thortveitite-type scandium digermanate [#12] by DFT (r2SCAN) → shear modulus 61 GPa, elastic modulus (E) 161 GPa
CaCuGe [#194] by DFT (r2SCAN) → maximum atomic magnetic moment μ_max 0.07 μ_B, magnetic polarization J 0.06 T, unsigned degree of spin polarisation at EF 47 %, energy of the lowest non-ferromagnetic order relative to the ferromagnetic state 15 meV per magnetic atom